DFT results

1. Sn3HfO8 in C222, orthorhombic: r2SCAN meta-GGA B0 174 GPa
2. BaIrGeO6 in P312, trigonal: MACE-MPA-0 (machine-learned potential) B0 86 GPa
3. Ag4Zn2SiGeSe4Te4 in C2, monoclinic: MACE-MPA-0 (machine-learned potential) B0 40 GPa
4. TiAu3 in Pm-3m, cubic: BLYP (remark: doubtful) B0 106 GPa
5. SrSbO3 in C2/m, monoclinic: SevenNet-l3i5 (machine-learned potential) B0 121 GPa
6. Zn3InAlSe6 in R3, rhombohedral: GGA-PBEsol B0 43 GPa
7. HfSn2O6 in P-31m, trigonal: GGA-PBEsol B0 200 GPa
8. C4H12Cl2CuN20 in P4nc, tetragonal: rVV10 B0 23 GPa
9. BaSBr in Immm, orthorhombic: GGA-PBEsol B0 25 GPa
10. Y4Hf3 in I4/mmm, tetragonal: PET-OMat-S (machine-learned potential) B0 51 GPa
11. TiWPt2Si4 in P2/m, monoclinic: PET-OMat-S (machine-learned potential) B0 165 GPa
12. Zr2AuZn3 in R-3m, rhombohedral: PET-OMat-S (machine-learned potential) B0 105 GPa
13. Ru3Co5 in Pmm2, orthorhombic: MACE-MPA-0 (machine-learned potential) B0 227 GPa
14. Na2NbVS4 in P-6m2, hexagonal: DFT-LDA B0 90 GPa
15. Ru4CoAl5 in P4/mmm, tetragonal: MACE-MPA-0 (machine-learned potential) B0 189 GPa
16. PbGe4SiN8 in I-4, tetragonal: r2SCAN meta-GGA B0 189 GPa
17. W4Ag in I4/m, tetragonal: SevenNet-l3i5 (machine-learned potential) B0 251 GPa
18. TiAl5TaCr2 in Cm, monoclinic: PET-OMat-S (machine-learned potential) B0 133 GPa
19. Sr4PdAg3 in R-3m, rhombohedral: HSE06 hybrid DFT B0 28 GPa
20. RhCo3Ni2Ga6 in I4/mmm, on the lattice of RhCo3Ni2Al6: GGA-PBEsol B0 205 GPa
21. BeSiP2 in Amm2: GGA-PBEsol B0 94 GPa
22. Li3NbO4 in C2/m, monoclinic: MACE-MPA-0+D3(BJ) (machine-learned potential) B0 110 GPa
23. SrCaGeO4 in Cmcm, orthorhombic: GGA-PBEsol B0 138 GPa
24. Ba2PdNiSb2 in P-6m2: GGA-PBEsol B0 57 GPa
25. La2LuScO6 in P-6m2: SevenNet-0 (machine-learned potential) B0 112 GPa
26. FeNi12Ag3 in P4/mmm, tetragonal: GGA-PBEsol B0 199 GPa
27. Zr4CuNi in I422: EAM (force field) B0 119 GPa
28. MnPt3 in P63/mmc, hexagonal: PET-OMat-S (machine-learned potential) B0 197 GPa
29. Ag9Cu3Sn4 in Pm, monoclinic: SevenNet-0 (machine-learned potential) B0 80 GPa
30. ZnInAsS in R3m: PET-MAD-S 1.6 (machine-learned potential) B0 60 GPa
31. LuHfNi2Ga4 in Amm2, orthorhombic: MACE-MPA-0 (machine-learned potential) B0 117 GPa
32. Hf3Au5 in P4/mmm: SevenNet-0 (machine-learned potential) B0 153 GPa